First-principles data

r2SCAN meta-GGA predicts that Fe8Al4C [Pmm2] has a N(EF) of 0.51 per eV per atom. r2SCAN meta-GGA gives TaPd2Pt [I-4m2] a N(EF) of 0.32 per eV per atom. r2SCAN meta-GGA predicts that TaW2Fe9 [R-3m] has a N(EF) of 0.83 per eV per atom. r2SCAN meta-GGA gives TiFe3 [Fm-3m] a N(EF) of 0.66 per eV per atom.